Computed values

monoclinic Sn3Pb3SeTe5 (110) (#10), slab thickness = 11.6 Å by HSE → theoretical direct gap Eg,dir 0.631 eV